compound  case  method  remark  result
In-Zn-O in the amorphous phase (In:Zn at. ratio 2:1)  Zn atom (bonded to 4 O; 2.32 Å from the defect) at interstitial H (charge +1; as a hydroxyl; nearest metals Zn at 2.3 Å, In at 2.6 Å, In at 2.6 Å, Zn at 2.6 Å and In at 2.9 Å)  DFT-r2SCAN  such values missed their lab check; a learned potential made the glass  ⁶⁷Zn NQCC (C_Q) -11.7 MHz; electric field gradient asymmetry parameter 0.13
CH$_{2}$CHCHC adsorbed on the Ir(211) surface  -  optB88-vdW//rev-vdW-DF2  the same calculation in rev-vdW-DF2 missed its lab check  formation energy (reference species: CH$_{4}$(g), H$_{2}$(g)) 2.74 eV
a-InGaZnO$_{4}$ (low density, 5.24 g/cc)  O atom (bonded to 1 In, 1 Ga and 2 Zn at 1.83 to 2.17 Å), pristine structure from quench run 2  LAK on r2SCAN geometries  such values missed their lab check; a learned potential made the glass; the sign means little, as η is near 1  ¹⁷O NMR quadrupolar coupling parameter C_Q 3.02 MHz
the reaction CHC* → CH* + C* on Si-terminated NiSi2(111)  -  r2SCAN+rVV10//rev-vdW-DF2  not checked against measurements  ΔE$_{rxn}$ (species adsorbed separately) 1.73 eV
the gas-phase dissociative ionization e⁻ + RuBr2(CO) → RuBr(CO) + Br⁺ + 2 e⁻  -  CCSD(T)//ωB97X-D3(BJ)  not checked against measurements; a ground state's spin is unsure  thermodynamic threshold (T = 0 K) 14.52 eV
one iridium atom on an unsupported 1H-phase WS$_{2}$ monolayer with one sulfur vacancy on the upper side  -  r2SCAN+rVV10  not checked against measurements; from below, a trap on the path costs more to leave  energy barrier for penetration through the sheet from above, measured from the landing site 4.88 eV; energy barrier for penetration through the sheet from below, measured from the landing site 2.26 eV
complex of Ga(C$_{2}$H$_{5}$)$_{2}$(CH$_{3}$) with Al(C$_{2}$H$_{5}$)(CH$_{3}$)$_{2}$ formed when Ga(C$_{2}$H$_{5}$)$_{3}$ and Al(CH$_{3}$)$_{3}$ exchange ligands in the gas phase  multiplicity: singlet  ωB97X-D3(BJ)  -  entropy change from the isolated reactants at 298 K and 1 bar -199.8 J/(mol K); gallium–aluminum interatomic distance for the additional bond joining the reactants 2.54 Å; Ga-Al Mayer bond order (extra bond between the reactants) 0.25; gallium–carbon interatomic distance for the additional bond joining the reactants 2.18 Å; Ga-C Mayer bond order (extra bond between the reactants) 0.54; Hirshfeld charge of the first reactant fragment -0.09 e
KNbO$_{3}$ crystallized as a defect pyrochlore  stress-free, space group Cc  r2SCAN+rVV10  not checked against measurements; the defect-pyrochlore cell's phonons weren't tested  average K–ligand bond length 2.712 Å; effective co-ordination number of potassium 6; average Nb–ligand bond length 1.977 Å; effective co-ordination number of niobium 5.8